When a surface Ti atom (bonded to 5 N, and to Cl of the adsorbate; level with the adsorbate-free surface's top heavy atom; one of 4 alike) beside intact adsorbed TaCl5 on pristine TiN (100) facet (coverage 0.86 per nm²) is calculated with RPBE ΔSCF on r²SCAN+rVV10 geometries (remark: its lab check passed, but had no case like this; its calibration, in a metal, may not carry over), the Ti 2p3/2 binding energy (referenced to the Fermi level, calibrated to one measured line) is 454.92 eV.
When a Ti atom (bonded to 5 N at 1.99 to 2.14 Å and 1 F at 2.16 Å; bonded to the added F; in the electrode's outer plane) at interstitial F (2.0 Å into the monoclinic HfO2(010) from the electrode's outer plane) in a stack of monoclinic HfO2(010) between TiN(001) electrodes is calculated with PBEsol ΔSCF on r²SCAN geometries (remark: atoms' shifts narrowly missed their lab check; one small model of the interface; the stack has a lower, rebuilt form; includes a wider rearrangement of the stack; atoms move off their sites), the Ti 2p3/2 binding energy relative to the Fermi level, calibrated to one measured line is 455.52 eV, the Ti 2p core-electron binding energy (CEBE) minus its mean inside the electrode without the defect is 0.00 eV, the initial-state part of ΔE_B(Ti 2p) w.r.t. the mean E_B of interior electrode sites with the defect absent is -0.03 eV and the screening contribution to the Ti 2p binding-energy shift, referenced to the average inside the electrode of the defect-free stack is 0.03 eV.